DFT results

When the (001) surface of NiSeS (P213) (5.7 Å film) is calculated with r²SCAN+rVV10, the VBM depth below vacuum is 5.20 eV. We ran HSE06 on the CuIn2AsS2(100) surface (I-4m2) (thickness t = 8.1 Å) and found that its VBM depth below vacuum is 5.19 eV. When the wolframite-type MgMoO4(001) surface (P2/c) (thickness t = 9.8 Å) is calculated with HSE06, the VBM depth below vacuum is 9.02 eV. When the Pb2CdSeTe2(110) surface (C2/m) (thickness t = 4.2 Å) is calculated with WC, the VBM depth below vacuum is 4.80 eV. When an atomically thin sheet of MgSnSi2O6 is calculated with HSE06 (remark: doubtful), the VBM depth below vacuum is 5.26 eV. We ran BEEF-vdW on the CsVCl6(110) surface (F-43m) (thickness t = 10.6 Å) and found that its VBM depth below vacuum is 7.37 eV. We ran BLYP on the hexagonal LaH3O3(0001) surface (thickness t = 9.5 Å) and found that its VBM depth below vacuum is 5.22 eV. We ran LDA on the ScBiO3(100) surface (Pnma) (thickness t = 5.8 Å) and found that its VBM depth below vacuum is 5.74 eV. We ran r2SCAN on the (11-20) surface of Mg2Cd3S5 (R-3m) (3.8 Å film) and found that its VBM depth below vacuum is 5.76 eV. When the NaLiZnTe2(11-20) surface (P3m1) (thickness t = 8.8 Å) is calculated with r2SCAN, the VBM depth below vacuum is 5.20 eV. When the (10-11) surface of SrTa2O6 (P-31m) (10.4 Å film) is calculated with TM, the VBM depth below vacuum is 7.09 eV. When the SrHN(110) surface (Cmcm) (thickness t = 12.0 Å) is calculated with PBEsol, the VBM depth below vacuum is 2.89 eV. We ran r²SCAN+SOC on the Ba2Zn2SiSn(11-20) surface (P-6m2) (thickness t = 9.0 Å) and found that its VBM depth below vacuum is 3.19 eV. When the Li3NbO4(010) surface (Pmn2_1) (thickness t = 11.2 Å) is calculated with LDA, the VBM depth below vacuum is 6.66 eV. We ran r2SCAN on the PuOF(100) surface (P4/nmm) (thickness t = 7.8 Å) and found that its VBM depth below vacuum is 2.03 eV. We ran HSE06 on the (010) surface of Cs2TlAs (Amm2) (8.4 Å film) and found that its VBM depth below vacuum is 2.53 eV.